Simulation summary

LDA predicts that awaruite (FeNi3) (remark: doubtful: it includes the strain energy of another functional's geometry) has a mixing energy relative to Fe and Ni in the Fm-3m structure of -32.65 meV/atom.